Computed values

sinoite (Si2N2O), oxygen antisite on the nitrogen site paired with a vacant silicon site, charge -2, spin 1/2, about C1 symmetry, nucleus: Si with 2 O at 1.65 to 1.67 Å and 2 N at 1.66 to 1.75 Å, part of the defect, 1.66 Å from the atom with the most spin by DD-PBE0 on HSE06 geometries (remark: the isotropic part lacks core polarization) -> isotropic part of the ²⁹Si hyperfine tensor 24.2 MHz, anisotropic ²⁹Si hyperfine constant b (A∥ = a + 2b) -2.63 MHz
amorphous In2O3 (a-In2O3), O atom (bonded to 4 In; 3.24 Å from the defect) at interstitial H (charge -1; as a hydroxyl; nearest metals In at 2.6 Å, In at 2.7 Å, In at 2.8 Å, In at 2.8 Å and In at 3.1 Å) by HSE06 on r²SCAN geometries (remark: such values missed their lab check; a learned potential made the glass; it may ionize in a larger cell; metals trap two of the electrons, and in HSE06 such forms are almost never as stable as charge +1; includes a lasting rearrangement of the glass) -> nuclear quadrupole coupling constant C_Q of ¹⁷O -1.72 MHz
(OH + H)/Si(100)-(2×1) with one pair on every dimer and all pairs oriented alike along the row, band of the rock of CH2 bonded to C and N (mixed with the rock of CH3 bonded to C; the lower in wavenumber of 2 such; 3 modes per cell) at the reacting site after the step O-H* + Hf(NEtMe)4 → O-Hf(NEtMe)3* + HNEtMe, supercell cross-section 1.2 nm² by GGA-PBEsol (remark: not checked against measurements; the product may have lower forms; rough, from few k-points) -> IR intensity per cell summed over both in-plane directions 4.2 km/mol
amorphous SiO2 with 4.1×10¹⁴ OH/cm², tricarbonyl(cycloheptatriene)molybdenum adsorbed on a full inhibitor layer of bis(dimethylamino)dimethylsilane (bound by SiMe2(NMe2)2 + H* → SiC4H12N* + C2H7N; 2.1 per nm²), 1.45 nm² supercell, gas pressure 10 Pa by transition-state theory on ωB97M-V//r²SCAN+rVV10 (remark: not checked against measurements; one patch of a glass that a learned potential made; the slab has a lower form; with estimated vibrations) -> log10(equilibrium coverage) of the molecularly adsorbed species at 250 °C, as a fraction of sites and with reactions neglected -6.0
L10 ZnPd [P4/mmm, no. 123] by r²SCAN + Boltzmann transport with electron-phonon scattering (remark: this method missed its lab check) -> ρph along the a axis at 295 K 4.93 uOhm cm, c-axis phonon-limited resistivity at 295 K 2.63 uOhm cm, resistivity due to phonon scattering at T = 295 K (1/σ_avg, with σ averaged over directions) 3.81 uOhm cm, electron mean free path at 295 K, ρλ/ρph 29.0 nm
CH3O on Cu(111), cell cross-section 0.9 nm^2 by r²SCAN+rVV10//rev-vdW-DF2 -> adsorbate formation energy, averaged over all adsorbates at 8.9/nm², with respect to CH4(g), H2O(g) and H2(g) 1.02 eV, adsorbate formation energy, averaged over all adsorbates at 10.0/nm², with respect to CH4(g), H2O(g) and H2(g) 1.16 eV
beta-SiC, cobalt dopant on a carbon site, charge state +1, off-site Co (interstitial–vacancy-like), free-carrier scattering neglected, defect concentration 1×10²⁰ cm⁻³ by HSE06 (partly with r²SCAN force constants) + T-matrix and Boltzmann transport (remark: the same calculation in r2SCAN missed its lab check on dopants that give free carriers; the defect's scattering is probably a little low; may not be converged in the phonon mesh; from a small supercell, whose images affect the defect strongly; rough, as a distortion around the defect is nearly unstable) -> phonon heat conductivity at a temperature of 200 K 194 W m⁻¹ K⁻¹, phonon heat conductivity at a temperature of 400 K 135 W m⁻¹ K⁻¹, phonon heat conductivity at a temperature of 600 K 106 W m⁻¹ K⁻¹
amorphous InGaZnO4 (cooled at 3 K/ps), 12 O atoms (those within 4 Å of the defect) at interstitial H (charge -1; as H on metal; nearest metals Zn at 1.7 Å, Zn at 1.9 Å, In at 2.2 Å, Ga at 2.7 Å and Ga at 3.1 Å) by r²SCAN (remark: not checked against measurements; a learned potential made the glass; usually not the lowest form at this charge; includes a lasting rearrangement of the glass; without the cell's charged background, about 0.2 eV higher per unit of positive charge) -> average initial-state O 1s core-level binding energy shift relative to the same atoms in the defect-free structure -0.02 eV
gas-phase dissociation Ru(EtCp)Me(CO)⁻ → Ru(EtCp)(CO) + CH3⁻ by ωB97M-V//ωB97X-D3(BJ) (remark: not checked against measurements) -> E_diss at 0 K 3.74 eV
Si–N bond cleavage in Si(CH3)(OH)2-NHSiH3 (a cluster model of SiCN) by F⁻ in aqueous solution, 3 additional explicit water molecules, 1 M etchant, associative mechanism by r²SCAN-D4/SMD//B3LYP-D4 (remark: this method missed its lab check; ωB97M-V's Si-N barriers are far below those from measured etch rates) -> Gibbs free energy of activation ΔG‡ at 25 °C for the greatest climb from the reactants or any previously reached minimum 64.4 kJ/mol, log10 of the pseudo-first-order Eyring rate constant per bond in s⁻¹ at 25 °C and 1 mol/L etchant 1.5
elementary step H2O* + * → OH* + H* on Mo(321) by harmonic transition-state theory on rev-vdW-DF2 (remark: this method missed its lab check on barriers) -> decadic logarithm of the forward rate coefficient in s⁻¹ at 200 °C 10.4, decadic logarithm of the forward rate coefficient in s⁻¹ at 300 °C 10.7, decadic logarithm of the forward rate coefficient in s⁻¹ at 400 °C 11.0, 300 °C reverse rate constant per site at unit coverages, log10(k/s⁻¹) -4.5, log10 of the reaction probability per gas-surface collision at 300 °C 0.0
Al in place of Hf at the 180° domain wall on (010) in polar orthorhombic (Pca21) Hf0.5Zr0.5O2, with the tetragonal pattern kept and the polar layers in register, cations ordered in planes that alternate along c, at -2% biaxial strain across the polar axis, charge -1, defect at (0, 0, 0) of the non-polar parent's cell, one defect per 53 Å² of wall by r²SCAN+rVV10 -> shortest bond distance around Al at the energetically preferred domain-wall site 1.83 Å, Al Bader charge at the energetically favored wall site 2.59 e, shortest bond length of Al in the energetically favored domain 1.84 Å, q_Bader(Al) in the preferred domain 2.59 e